Computed values

Calculations on tetragonal Sr₂AuPd₃Ga₄ (space group P4̄m2, no. 115) with PET-OMat-S (machine-learned potential) yield a formation energy of -0.68 eV atom⁻¹.